DFT results

Cs4ClI3 in Cmmm, K substituting for Cs (next to 1 Cl and 5 I), 1 in 16 by GW (G0W0@r2SCAN) -> calculated maximum gap around the Fermi energy 6.050 eV, calculated electronic gap between occupied and empty levels 6.050 eV
Pd6AuCu2Sn3 in Pmmm by PBEsol -> density of states within about 0.4 eV of the Fermi energy 0.420 states/eV per atom